DFT results

Ca2Nb2O7 (Fd-3m), Y substituting for Ca, 1 in 8; GAM (remark: doubtful: the moment doesn't fit the electron count, so bands are partly filled on this k-mesh); net spin magnetisation per cell: 0.776 μB; largest local magnetic moment (spin contribution): 0.268 μB
titanium manganese telluride Ti2MnTe6, neutral Te monovacancy (V_Te) (next to 1 Mn and 2 Ti) in a sheet, 27-atom cell; r²SCAN (remark: doubtful); vacuum work function: 4.7 eV